NaTi2SbO6 [P4mm, #99]; r²SCAN+U; magnetization M: 0.00 Bohr magnetons per atom
Ca2Cd3Zn [R-3m]; r²SCAN; magnetization M: 0.00 Bohr magnetons per atom
Tl2AgGaF6 [R-3]; r²SCAN+rVV10; magnetization M: 0.00 Bohr magnetons per atom
CsCl-type caesium bromide; r²SCAN0; magnetization M: 0.00 Bohr magnetons per atom
Li2Sr [Fd-3m, #227]; r²SCAN; magnetization M: 0.00 Bohr magnetons per atom
Nb2V4ZnAl [R-3m, #166]; r²SCAN; magnetization M: 0.00 Bohr magnetons per atom
Ba2CrO4 [C2/m]; r²SCAN+U (remark: the magnetic order is undecided); magnetization M: 0.00 Bohr magnetons per atom
Ni5ZnGe2 [Pmm2, #25]; r²SCAN; magnetization M: 0.00 Bohr magnetons per atom
BaZn(CO3)2 [I-42d, #122]; r²SCANh; magnetization M: 0.00 Bohr magnetons per atom
Na2Si3O7·H2O [P21/c]; r²SCAN+rVV10; magnetization M: 0.00 Bohr magnetons per atom
SrNi2Zn2 [I4/mmm, #139]; r²SCAN; magnetization M: 0.00 Bohr magnetons per atom
LuHfNbO6 [C2/c, #15]; r²SCANh; magnetization M: 0.00 Bohr magnetons per atom
MgNiF5 [P-1, #2]; r²SCAN+U; magnetization M: 0.00 Bohr magnetons per atom
V2Fe4AlSi [R-3m, #166]; r²SCAN; magnetization M: 0.00 Bohr magnetons per atom
BaNi3V2O8(OH)2 [R-3m, #166]; r²SCAN+U+rVV10 (remark: the magnetic order is undecided); magnetization M: 0.11 Bohr magnetons per atom
CaLuNi3Si5 [Ima2, #46]; PBE; magnetization M: 0.00 Bohr magnetons per atom
NaBeSiF7 [R3, #146]; r²SCAN; magnetization M: 0.00 Bohr magnetons per atom
Li2MnI4 [I-42m, #121]; r²SCAN+U (remark: the magnetic order is undecided); magnetization M: 0.71 Bohr magnetons per atom
ordered ScSeI0.5Br0.5 [Pmm2, #25]; r²SCAN+rVV10; magnetization M: 0.00 Bohr magnetons per atom
RbSc(CO3)2 [R-3m]; r²SCAN+rVV10; magnetization M: 0.00 Bohr magnetons per atom
YbPt2Si2 [P4/nmm]; r²SCAN; magnetization M: 0.00 Bohr magnetons per atom
NiSbO4 [P2/c, #13]; r²SCAN+U (remark: the magnetic order is undecided); magnetization M: 0.00 Bohr magnetons per atom
BaNbO2F3 [P4/nmm, #129]; r²SCAN+rVV10; magnetization M: 0.00 Bohr magnetons per atom
NaCaAlF6 [P321]; r²SCAN0; magnetization M: 0.00 Bohr magnetons per atom